DFT (r2SCAN) predicts that FePd3Pt2 (No. 65) has a color coordinate L* of 87, a redness (a*) of 0.00, a CIELAB b* of 1 and a CIELAB chroma C* of 1.
DFT (r2SCAN) gives TiNb2C2 (No. 15) a wavelength of the dip in R(λ) of 450 nm and a reflectance at the local minimum of the reflection spectrum of 42 %.
r2SCAN shifted to the HSE06 gap gives Sm4N2S3 (C2/m) (remark: 4f levels left out) a calculated absorption onset relative to the band gap of 0.92 eV, a lowest photon energy with direct absorption coefficient α_dir ≥ 10 μm⁻¹ of 3.47 eV, a direct absorption coefficient at 589 nm of 0.00 per μm and an ideal solar conversion efficiency of a 0.5 micron thick PV cell without phonon-assisted absorption of 6.7 %.
DFT (r2SCAN) gives BaCuMgSe3 (No. 63) an imaginary part of the dielectric constant due to interband transitions at 0.5 eV of 26, an imaginary part of the dielectric constant due to interband transitions at 0.75 eV of 8.0, an imaginary part of the dielectric constant due to interband transitions at 1 eV of 4.1, an imaginary part of the dielectric constant due to interband transitions at 1.25 eV of 2.6, an imaginary part of the dielectric constant due to interband transitions at 1.5 eV of 1.7 and an imaginary part of the dielectric constant due to interband transitions at 2 eV of 0.40.
DFT (r2SCAN) gives Ba2SrRe2O9 (No. 166) a formation energy of -2.52 eV per atom.
DFT (r2SCAN) gives RbK2NpO5 (No. 71) an electric field gradient Vzz at Rb of 7.54 ×10²¹ V/m², a ηQ(Rb) of 0.17, an abs(CQ) for Rb of 24.3 MHz, a frequency of the uppermost Rb NQR line of 12.2 MHz, an electric field gradient Vzz at K of -2.52 ×10²¹ V/m² and a ηQ(K) of 0.43.
DFT (r2SCAN) predicts that La4AgIn3 (No. 123) has an absorption cross section per unit volume of a small sphere in water from 400 to 700 nm of 20 μm²/μm³ and an absorption cross section per unit volume of a small sphere in water from 700 to 1350 nm of 5.1 μm²/μm³.
DFT (r2SCAN) gives Li2CuSn2 (No. 141) a ρλ along the worst axis of 20.2 ×10⁻¹⁶ Ω m².
r2SCAN+rVV10 shifted to the HSE06 gap predicts that KSb2Cl7 (No. 2) has a refractive index at 589 nm for light polarized at 40° to a of 1.99, an index of refraction at 55° to the b-axis for a wavelength of 589 nm of 2.04 and an index of refraction at 36° to the b-axis for a wavelength of 589 nm of 2.08.
DFT (r2SCAN) predicts that Li5ThO5 (C2/m) has a Th 6d projected DOS at the Fermi level (states/eV per Th atom) of 0.011, a Th 5f projected DOS at the Fermi level (states/eV per Th atom) of 0.20 and an O 2p projected DOS at the Fermi level (states/eV per O atom) of 0.44.
r2SCAN+rVV10 predicts that Na3DyCl6 (No. 14) (remark: 4f levels left out) has a calculated energy band gap of 5.88 eV.
r2SCAN+rVV10 gives Sr2Sb2S5 (No. 14) a modulus of rigidity (G) of 16.2 GPa, a modulus of elasticity in tension of 41.3 GPa, a Poisson ratio of 0.28, a ρ_calc of 3.82 g/cm3, a hydrostatic bulk modulus of 30.3 GPa and a universal elastic anisotropy index of 0.87.
r2SCAN+rVV10 predicts that (NH4)2TiP4O13 (No. 2) has an average volume per atom of 10.3 Å³ per atom.
DFT (r2SCAN) gives Sc4Ru7Si6 (No. 229) an average Bader volume of Sc of 9.9 Å³, an average Bader volume of Ru of 17.8 Å³ and an average Bader volume of Si of 15.1 Å³.
r2SCAN+rVV10 predicts that Ca6Bi2NS (No. 225) has an imaginary part of the dielectric constant due to interband transitions at 3 eV of 13 and an imaginary part of the dielectric constant due to interband transitions at 5 eV of 5.3.
r2SCAN+U gives NH5VSe2O7 (P21/m) a Pugh's ratio B/G of 2.12, a longitudinal sound velocity vL of 4.33 km s⁻¹, a S-wave velocity VS of 2.33 km s⁻¹, an average elastic wave velocity vm of 2.60 km s⁻¹, a Debye temperature TD of 356 K and a minimum lattice thermal conductivity of 1.1 W/m-K.
r2SCAN+rVV10 gives AlTa2Te4 (No. 14) an Al 3p projected DOS at the Fermi level (states/eV per Al atom) of 0.095, a Ta 5d projected DOS at the Fermi level (states/eV per Ta atom) of 0.97, a Te 5s projected DOS at the Fermi level (states/eV per Te atom) of 0.010 and a Te 5p projected DOS at the Fermi level (states/eV per Te atom) of 0.16.
DFT (r2SCAN) predicts that TaVCo2Ge2 (No. 6) has a formation energy of -0.41 eV per atom.
r2SCAN+SOC gives GeH3Cl (No. 36) a bandgap (r2SCAN, SOC included) of 5.14 eV.
DFT (r2SCAN) predicts that SrMg4 (No. 87) has a hyperbolic bandwidth of 0.00 eV and an average interband ε₂ between 800 and 2500 nm of 53.
r2SCAN+rVV10 shifted to the HSE06 gap predicts that CsCuZnSe2 (No. 67) has a refractive index in the long-wavelength limit of 2.25, an electronic contribution to the dielectric constant of 5.05, a refractive index at 589 nm of 2.36, a zero-frequency electronic birefringence Δn(0) of 0.099, a 589 nm birefringence of 0.135 and an Abbe number Vd of 15.
DFT (r2SCAN) predicts that V4AgGaC2 (No. 187) has an average Bader volume of V of 9.6 Å³, an average Bader volume of Ag of 19.6 Å³, an average Bader volume of Ga of 17.9 Å³ and an average Bader volume of C of 10.6 Å³.
r2SCAN shifted to the HSE06 gap predicts that Sr2BeHfS5 (No. 36) has a refractive index in the long-wavelength limit of 2.37, an electronic contribution to the dielectric constant of 5.60, a refractive index at 589 nm of 2.52, a zero-frequency electronic birefringence Δn(0) of 0.123, a 589 nm birefringence of 0.188 and a lowest photon energy with direct absorption coefficient α_dir ≥ 1 μm⁻¹ of 2.69 eV.
DFT (r2SCAN) gives Cr4InGaN2 (No. 187) (remark: metallic, and in good metals electrons carry most of the heat) a Pugh's ratio B/G of 1.40, a longitudinal sound velocity vL of 6.21 km s⁻¹, a S-wave velocity VS of 3.76 km s⁻¹, an average elastic wave velocity vm of 4.15 km s⁻¹, a Debye temperature TD of 533 K and a minimum lattice thermal conductivity of 1.4 W/m-K.
DFT (r2SCAN) gives MgTiPt2 (No. 123) a DOS at the Fermi level (SOC included) of 0.36 per eV per atom and a binding energy per atom relative to free atoms (SOC included) of 5.11 eV per atom.
DFT (r2SCAN) predicts that Sr4MgZn2 (No. 166) has a modulus of rigidity (G) of 9.7 GPa, a modulus of elasticity in tension of 24.9 GPa, a Poisson ratio of 0.29, a ρ_calc of 3.37 g/cm3, a hydrostatic bulk modulus of 19.7 GPa and a universal elastic anisotropy index of 0.78.
DFT (r2SCAN) predicts that HfTaSnC (No. 164) has a n(Sn 5p) per atom summed over filled states of 2.8, a mean energy of the filled tin 5p states measured from the Fermi level of -3.70 eV, a n(C 2p) per atom summed over filled states of 3.3 and a mean energy of the filled carbon 2p states measured from the Fermi level of -4.56 eV.
DFT (r2SCAN) gives Tl2MgPu3O12 (C2/m) a nearest-neighbour Pu–O distance of 1.83 Å, a nearest-neighbour Mg–O distance of 2.06 Å and a nearest-neighbour Tl–O distance of 2.82 Å.
DFT (r2SCAN) predicts that Ag3Zn2Ga2 (No. 12) has a density of states at the Fermi energy of 0.29 per eV per atom.
r2SCAN+rVV10 predicts that CaEuTe2 (No. 166) has a real part ε1 of the complex permittivity for 633 nm light of 6.8 and an imaginary part of the dielectric constant at a wavelength of 633 nm of 0.84.
DFT (r2SCAN) gives La2AuZn16 (No. 160) an unscreened plasma energy of the conduction electrons of 3.56 eV, a lowest principal unscreened plasma frequency of 3.47 eV, a lowest plasmon energy ħω_pl of 12.27 eV, a localized surface plasmon resonance quality factor −ε1/ε2 at 633 nm of 0.18, a solar absorptivity of the opaque material of 33 % and a luminous transmittance of a 10 nm thick film of 14 %.
DFT (r2SCAN) predicts that BaYAuSi3 (Fmmm) has an average Bader volume of Ba of 24.5 Å³, an average Bader volume of Y of 17.9 Å³, an average Bader volume of Au of 29.4 Å³ and an average Bader volume of Si of 22.1 Å³.